Calculated properties

According to r²SCAN, monoclinic Mg$_{4}$Zr$_{2}$AgAu$_{3}$Ga$_{4}$ [Pm, #6] has a near-Fermi-level density of states (DOS, window half-width ≈ 0.4 eV) of 0.400 states/eV per atom and an alloy formation enthalpy from the R$\bar{3}$m parent compounds Mg$_{2}$ZrAu$_{2}$Ga$_{2}$ and Mg$_{2}$ZrAg$_{2}$Ga$_{2}$ of 1.766 meV per atom.
According to r²SCAN, MgZn2-type ZrRe$_{2}$ has a near-Fermi-level density of states (DOS, window half-width ≈ 0.4 eV) of 0.863 states/eV per atom.
According to vdW-DF-cx, substitutional Hf on the Sc site in rhombohedral Sc$_{2}$Ru$_{3}$Ni [R$\bar{3}$m, #166] (substituted fraction x = 1/8) has a near-Fermi-level density of states (DOS, window half-width ≈ 0.4 eV) of 0.889 states/eV per atom.
According to r²SCAN, substitutional Ta on the Mn site in CuAu-I-type PtMn (substituted fraction x = 1/16) (remark: doubtful: the run may have ended in a false, metastable or unconverged electronic or spin state) has a near-Fermi-level density of states (DOS, window half-width ≈ 0.4 eV) of 0.347 states/eV per atom.
According to HSE, substitutional Hf on the Ta site in triclinic TaW$_{5}$Mo$_{3}$ [P$\bar{1}$, #2] (substituted fraction x = 1/4) has a near-Fermi-level density of states (DOS, window half-width ≈ 0.4 eV) of 0.339 states/eV per atom.
According to vdW-DF3-opt1, orthorhombic Ir$_{5}$Al [Cmmm, #65] has a near-Fermi-level density of states (DOS, window half-width ≈ 0.4 eV) of 0.881 states/eV per atom.
According to r²SCAN, Mo5RuAgAl [Pmm2] (remark: doubtful: the average over energy may be far from the value at the Fermi level itself, and can even change the other way) has a near-Fermi-level density of states (DOS, window half-width ≈ 0.4 eV) of 0.586 states/eV per atom.
At the GGA-PBEsol level, rhombohedral Co$_{2}$AgCu$_{2}$ [R$\bar{3}$m, #166] shows a near-Fermi-level density of states (DOS, window half-width ≈ 0.4 eV) of 0.633 states/eV per atom, an electron spin polarization in an energy window around E$_{F}$ of -50.68 % and a largest single-site spin moment (m$_{max}$) of 1.672 Bohr magnetons.
At the r²SCAN level, a neutral Hf vacancy in HfSb2 [P4/nmm] (24-atom cell) shows a near-Fermi-level density of states (DOS, window half-width ≈ 0.4 eV) of 0.419 states/eV per atom.
According to r²SCAN, substitutional Si on the Pd site in CsCl-type PdIn (substituted fraction x = 1/16) has a near-Fermi-level density of states (DOS, window half-width ≈ 0.4 eV) of 0.318 states/eV per atom.
According to AM05, neutral interstitial Au in cubic Au$_{4}$In$_{7}$Bi [P$\bar{4}$3m, #215] (24 atoms/cell) has a near-Fermi-level density of states (DOS, window half-width ≈ 0.4 eV) of 0.349 states/eV per atom.
According to GGA-PBEsol, a neutral interstitial H atom in monoclinic CaMg$_{8}$Cu$_{4}$ [C2/m, #12] (26 atoms/cell) has a near-Fermi-level density of states (DOS, window half-width ≈ 0.4 eV) of 0.410 states/eV per atom.
According to r²SCAN, Au4In3Sb [Cm] has a near-Fermi-level density of states (DOS, window half-width ≈ 0.4 eV) of 0.320 states/eV per atom.
According to r²SCAN, Cu substituting for Zn in Ba3Au2Zn2P4 [P-3m1] (1 in 8) has a near-Fermi-level density of states (DOS, window half-width ≈ 0.4 eV) of 0.092 states/eV per atom.
According to GGA-PBEsol, substitutional Pd on the Ni site in tetragonal Na$_{2}$NiH$_{4}$ [I4/mmm, #139] (substituted fraction x = 1/9) has a near-Fermi-level density of states (DOS, window half-width ≈ 0.4 eV) of 0.155 states/eV per atom.
According to GGA-PBEsol, substitutional Bi on the Co site in inverse Heusler Fe$_{2}$CoGe (substituted fraction x = 1/8) has a near-Fermi-level density of states (DOS, window half-width ≈ 0.4 eV) of 0.690 states/eV per atom, an electron spin polarization in an energy window around E$_{F}$ of -20.24 %, a total spin moment per cell of 41.48 Bohr magnetons and a largest single-site spin moment (m$_{max}$) of 2.705 Bohr magnetons.
At the HISS level, substitutional Pd on the Rh site in monoclinic Sr$_{2}$Rh$_{2}$Ga$_{3}$ [C2/m, #12] (substituted fraction x = 1/8) (remark: doubtful: the cells may differ in a second way, such as a distortion that only some of them made, so their differences needn't come from the stated change) shows a near-Fermi-level density of states (DOS, window half-width ≈ 0.4 eV) of 0.303 states/eV per atom.
At the r²SCAN level, alpha-Cr shows a near-Fermi-level density of states (DOS, window half-width ≈ 0.4 eV) of 0.692 states/eV per atom.
According to OFR2, hexagonal BaPd$_{6}$Sb$_{4}$ [P$\bar{6}$m2, #187] has a near-Fermi-level density of states (DOS, window half-width ≈ 0.4 eV) of 0.497 states/eV per atom.
At the HSE03 level, P substituting for S (site 1 of 3) in WSn3S5Se3 [Cm] (1 in 10) shows a near-Fermi-level density of states (DOS, window half-width ≈ 0.4 eV) of 0.268 states/eV per atom.
At the v2-sregTM level, substitutional Sn on the Al site (6-fold site) in hexagonal La$_{3}$NiAl$_{5}$ [P$\bar{6}$2m, #189] (Sn doping level: 10%) shows a near-Fermi-level density of states (DOS, window half-width ≈ 0.4 eV) of 0.627 states/eV per atom.
According to GGA-PBEsol, Au5Zn2 [C2/c] has a near-Fermi-level density of states (DOS, window half-width ≈ 0.4 eV) of 0.257 states/eV per atom, a G$_{H}$ of 20.78 GPa, a polycrystalline Young's modulus (Hill) of 59.64 GPa, a ν$_{H}$ of 0.435, an isotropic aggregate V$_{P}$ of 3.316 km/s and an aggregate shear-wave velocity V$_{S}$ of 1.126 km/s.
According to r²SCAN+rVV10, InBi [P4/nmm] has a near-Fermi-level density of states (DOS, window half-width ≈ 0.4 eV) of 0.276 states/eV per atom.
According to r²SCAN+rVV10, a neutral Ba monovacancy in rhombohedral BaPd$_{2}$Al [R$\bar{3}$m, #166] (52 atoms/cell) has a near-Fermi-level density of states (DOS, window half-width ≈ 0.4 eV) of 0.438 states/eV per atom.